SevenNet-0 (machine-learned potential) predicts that tetragonal Co4 Ge1 La2 Sb3 [P-4m2] has a single-crystal elastic constant C44 of 31.78 GPa, a Hill-averaged Poisson ratio of 0.382, a polycrystalline longitudinal elastic wave velocity vl of 4.295 km/s, an aggregate shear-wave velocity VS of 1.879 km/s and a Debye temperature from elastic wave velocities of 235.5 K.
PET-OMat-S (machine-learned potential) gives tetragonal lanthanum nickel manganese silicide (La2Ni3MnSi4) [P-4m2] a single-crystal elastic constant C44 of 84.11 GPa, a Hill-averaged Poisson ratio of 0.251, a polycrystalline longitudinal elastic wave velocity vl of 5.288 km/s, an aggregate shear-wave velocity VS of 3.051 km/s and a Debye temperature from elastic wave velocities of 396.5 K.
EAM (force field) gives tetragonal Co5Pd4 intermetallic [I4/mmm] a single-crystal elastic constant C44 of 91.12 GPa, a Hill-averaged Poisson ratio of 0.353, a polycrystalline longitudinal elastic wave velocity vl of 5.141 km/s, an aggregate shear-wave velocity VS of 2.451 km/s and a Debye temperature from elastic wave velocities of 349.4 K.
PET-MAD-S 1.6 (machine-learned potential) predicts that rhombohedral Cd3 Se2 Sn1 Te2 [R3m] has a single-crystal elastic constant C44 of 24.16 GPa, a Hill-averaged Poisson ratio of 0.309, a polycrystalline longitudinal elastic wave velocity vl of 3.505 km/s, an aggregate shear-wave velocity VS of 1.843 km/s and a Debye temperature from elastic wave velocities of 205.8 K.
PET-OMat-S (machine-learned potential) gives rhombohedral BaLa2Ir intermetallic [R-3m] a single-crystal elastic constant C44 of 5.58 GPa, a Hill-averaged Poisson ratio of 0.294, a polycrystalline longitudinal elastic wave velocity vl of 2.233 km/s, an aggregate shear-wave velocity VS of 1.207 km/s and a Debye temperature from elastic wave velocities of 116.2 K.
MACE-MPA-0 (machine-learned potential) gives TaMoCo5Cu [P4/mmm] a single-crystal elastic constant C44 of 130.5 GPa, a Hill-averaged Poisson ratio of 0.292, a polycrystalline longitudinal elastic wave velocity vl of 5.843 km/s, an aggregate shear-wave velocity VS of 3.166 km/s and a Debye temperature from elastic wave velocities of 459.2 K.
MACE-MPA-0 (machine-learned potential) gives Rb2KAu3Sb2 [R-3m] a single-crystal elastic constant C44 of 3.74 GPa, a Hill-averaged Poisson ratio of 0.406, a polycrystalline longitudinal elastic wave velocity vl of 2.079 km/s, an aggregate shear-wave velocity VS of 0.829 km/s and a Debye temperature from elastic wave velocities of 86.05 K.
PET-OMat-S+D3(BJ) (machine-learned potential) gives trigonal S5 Te1 Zn6 [P31m] a single-crystal elastic constant C44 of 23.71 GPa, a Hill-averaged Poisson ratio of 0.316, a polycrystalline longitudinal elastic wave velocity vl of 4.889 km/s, an aggregate shear-wave velocity VS of 2.536 km/s and a Debye temperature from elastic wave velocities of 307.5 K.
MACE-MPA-0 (machine-learned potential) predicts that tetragonal YTi2Co3 intermetallic [P4/mmm] has a single-crystal elastic constant C44 of 34.13 GPa, a Hill-averaged Poisson ratio of 0.336, a polycrystalline longitudinal elastic wave velocity vl of 5.290 km/s, an aggregate shear-wave velocity VS of 2.631 km/s and a Debye temperature from elastic wave velocities of 356.6 K.
r²SCAN gives La2NAs [P4/mmm] a single-crystal elastic constant C44 of 45.77 GPa, a Hill-averaged Poisson ratio of 0.238, a polycrystalline longitudinal elastic wave velocity vl of 5.088 km/s, an aggregate shear-wave velocity VS of 2.984 km/s and a Debye temperature from elastic wave velocities of 338.3 K.
MACE-MPA-0 (machine-learned potential) predicts that tetragonal niobium carbide (Nb4C5) [I4/m] has a single-crystal elastic constant C44 of 99.09 GPa, a Hill-averaged Poisson ratio of 0.267, a polycrystalline longitudinal elastic wave velocity vl of 7.423 km/s, an aggregate shear-wave velocity VS of 4.188 km/s and a Debye temperature from elastic wave velocities of 598.4 K.
PET-OMat-S (machine-learned potential) predicts that tetragonal Pb2 Se1 Te2 Zn1 [I4/mmm] has a single-crystal elastic constant C44 of 7.61 GPa, a Hill-averaged Poisson ratio of 0.237, a polycrystalline longitudinal elastic wave velocity vl of 2.449 km/s, an aggregate shear-wave velocity VS of 1.438 km/s and a Debye temperature from elastic wave velocities of 149.6 K.
MACE-MPA-0 (machine-learned potential) gives hexagonal Nb2Mn3Au intermetallic [P6_3/mmc] a single-crystal elastic constant C44 of 43.85 GPa, a Hill-averaged Poisson ratio of 0.367, a polycrystalline longitudinal elastic wave velocity vl of 4.843 km/s, an aggregate shear-wave velocity VS of 2.218 km/s and a Debye temperature from elastic wave velocities of 304.7 K.
r²SCAN gives trigonal As5 Ga6 Sb1 [P3m1] a single-crystal elastic constant C44 of 39.38 GPa, a Hill-averaged Poisson ratio of 0.234, a Vickers hardness HV from an empirical formula of 6.545 GPa, a polycrystalline longitudinal elastic wave velocity vl of 4.836 km/s, an aggregate shear-wave velocity VS of 2.850 km/s and a Debye temperature from elastic wave velocities of 327.3 K.
MACE-MPA-0 (machine-learned potential) predicts that tetragonal ordered InP0.25As0.5Sb0.25 [P-4m2] has a single-crystal elastic constant C44 of 29.61 GPa, a Hill-averaged Poisson ratio of 0.325, a Vickers hardness HV from an empirical formula of 3.091 GPa, a polycrystalline longitudinal elastic wave velocity vl of 3.896 km/s, an aggregate shear-wave velocity VS of 1.984 km/s and a Debye temperature from elastic wave velocities of 212.1 K.
PET-OMat-S (machine-learned potential) predicts that rhombohedral Ir3Ni2 intermetallic [R-3m] has a single-crystal elastic constant C44 of 129.5 GPa, a Hill-averaged Poisson ratio of 0.273, a polycrystalline longitudinal elastic wave velocity vl of 5.181 km/s, an aggregate shear-wave velocity VS of 2.897 km/s and a Debye temperature from elastic wave velocities of 405.9 K.
PET-OMat-S+D3(BJ) (machine-learned potential) predicts that trigonal ordered Cd0.625Hg0.375S [P3m1] has a single-crystal elastic constant C44 of 13.79 GPa, a Hill-averaged Poisson ratio of 0.376, a polycrystalline longitudinal elastic wave velocity vl of 3.679 km/s, an aggregate shear-wave velocity VS of 1.639 km/s and a Debye temperature from elastic wave velocities of 187.1 K.
optPBE-vdW gives rhombohedral Cd1 Ge1 N2 [R-3m] a single-crystal elastic constant C44 of -8.64 GPa.
PET-OMat-S (machine-learned potential) gives CdBe3S3Te [R3m] a single-crystal elastic constant C44 of 31.15 GPa, a Hill-averaged Poisson ratio of 0.276, a polycrystalline longitudinal elastic wave velocity vl of 5.361 km/s, an aggregate shear-wave velocity VS of 2.982 km/s and a Debye temperature from elastic wave velocities of 369.6 K.
SevenNet-0+D3(BJ) (machine-learned potential) gives trigonal Ac2 Cl2 Si1 [P-3m1] a single-crystal elastic constant C44 of 28.27 GPa.
SevenNet-0 (machine-learned potential) predicts that tetragonal Mg1 N4 Si1 Y2 [I-42m] has a single-crystal elastic constant C44 of 48.45 GPa, a Hill-averaged Poisson ratio of 0.347, a polycrystalline longitudinal elastic wave velocity vl of 6.627 km/s, an aggregate shear-wave velocity VS of 3.207 km/s and a Debye temperature from elastic wave velocities of 436.0 K.
PET-MAD-S 1.6+D3(BJ) (machine-learned potential) predicts that trigonal magnesium mercury cadmium sulfide (MgHgCdS3) [P3m1] has a single-crystal elastic constant C44 of 13.13 GPa, a Hill-averaged Poisson ratio of 0.384, a polycrystalline longitudinal elastic wave velocity vl of 4.011 km/s, an aggregate shear-wave velocity VS of 1.744 km/s and a Debye temperature from elastic wave velocities of 202.3 K.
PET-OMAD-S (machine-learned potential) predicts that Au3AgIn3Sb2 [I-4m2] has a single-crystal elastic constant C44 of 5.01 GPa, a Hill-averaged Poisson ratio of 0.455, a polycrystalline longitudinal elastic wave velocity vl of 2.916 km/s, an aggregate shear-wave velocity VS of 0.836 km/s and a Debye temperature from elastic wave velocities of 99.21 K.
SevenNet-0 (machine-learned potential) predicts that tetragonal TiNi2Pd intermetallic [P4/mmm] (remark: doubtful: it relaxed to a cell whose proportions differ from the given one's by over 8%) has a single-crystal elastic constant C44 of 76.15 GPa, a Hill-averaged Poisson ratio of 0.353, a polycrystalline longitudinal elastic wave velocity vl of 5.398 km/s, an aggregate shear-wave velocity VS of 2.576 km/s and a Debye temperature from elastic wave velocities of 368.2 K.
PET-OMat-S (machine-learned potential) predicts that hexagonal lanthanum iron germanide (LaFe2Ge) [P6_3/mmc] has a single-crystal elastic constant C44 of 17.48 GPa, a Hill-averaged Poisson ratio of 0.334, a polycrystalline longitudinal elastic wave velocity vl of 4.423 km/s, an aggregate shear-wave velocity VS of 2.208 km/s and a Debye temperature from elastic wave velocities of 274.8 K.
PET-OMat-S (machine-learned potential) gives hexagonal VCrCo6 intermetallic [P-6m2] a single-crystal elastic constant C44 of 105.2 GPa, a Hill-averaged Poisson ratio of 0.225, a polycrystalline longitudinal elastic wave velocity vl of 6.332 km/s, an aggregate shear-wave velocity VS of 3.772 km/s and a Debye temperature from elastic wave velocities of 563.4 K.
In the lab, W (Im-3m) shows a C44 of 160.7 GPa (single crystal, 298 K), a Poisson's ratio of 0.28 (bulk), a longitudinal speed of sound of 5.17 km/s, a transverse speed of sound of 2890 m/s (298 K, annealed) and a Debye temperature of 383 K (calorimetric, limit T to 0 K). vdW-DF2 gives bcc W a single-crystal elastic constant C44 of 126.1 GPa, a Hill-averaged Poisson ratio of 0.292, a polycrystalline longitudinal elastic wave velocity vl of 4.969 km/s, an aggregate shear-wave velocity VS of 2.695 km/s and a Debye temperature from elastic wave velocities of 347.5 K.
PET-OMAD-S (machine-learned potential) gives trigonal Sc3TaSn2 intermetallic [P-3m1] a single-crystal elastic constant C44 of 38.59 GPa, a Hill-averaged Poisson ratio of 0.294, a polycrystalline longitudinal elastic wave velocity vl of 4.449 km/s, an aggregate shear-wave velocity VS of 2.402 km/s and a Debye temperature from elastic wave velocities of 292.0 K.
GGA-PBEsol predicts that hexagonal lanthanum zinc phosphide (LaZnP) [P6_3/mmc] has a single-crystal elastic constant C44 of 78.37 GPa, a Hill-averaged Poisson ratio of 0.225, a polycrystalline longitudinal elastic wave velocity vl of 5.164 km/s, an aggregate shear-wave velocity VS of 3.075 km/s and a Debye temperature from elastic wave velocities of 372.4 K.
PET-OMat-S (machine-learned potential) predicts that tetragonal VAl4 intermetallic [I4/m] has a single-crystal elastic constant C44 of 68.95 GPa, a Hill-averaged Poisson ratio of 0.290, a polycrystalline longitudinal elastic wave velocity vl of 6.845 km/s, an aggregate shear-wave velocity VS of 3.724 km/s and a Debye temperature from elastic wave velocities of 497.6 K.
MACE-MPA-0 (machine-learned potential) predicts that MgAu8 [I4/mmm] has a single-crystal elastic constant C44 of 28.78 GPa, a Hill-averaged Poisson ratio of 0.418, a polycrystalline longitudinal elastic wave velocity vl of 3.030 km/s, an aggregate shear-wave velocity VS of 1.136 km/s and a Debye temperature from elastic wave velocities of 146.4 K.
PET-OMat-S (machine-learned potential) gives hexagonal HfZnGa intermetallic [P6_3/mmc] a single-crystal elastic constant C44 of 90.50 GPa, a Hill-averaged Poisson ratio of 0.232, a polycrystalline longitudinal elastic wave velocity vl of 4.574 km/s, an aggregate shear-wave velocity VS of 2.703 km/s and a Debye temperature from elastic wave velocities of 346.6 K.